formula	symmetry	system	method	remark	isotropic hyperfine parameter a for ¹¹B [MHz]	b(¹¹B) (A∥ = a + 2b) [MHz]
h-BN	P6$_3$/mmc	H interstitial defect adjacent to an O-for-N substitution, at the measured lattice, charge +1, spin 1/2, about Cs symmetry, nucleus: B with 3 N at 1.44 to 1.46 Å, 2.35 Å from the atom with the most spin, mean of 2 alike	HSE06 hybrid DFT	in a test radical the isotropic part was over 25% off the all-electron value	-3.68	1.18